Calculated properties

GGA-PBEsol predicts that IrHfLiSi (F-43m) (remark: without LO-TO splitting) has a maximum zone-center phonon frequency (no LO-TO splitting) of 433 cm⁻¹.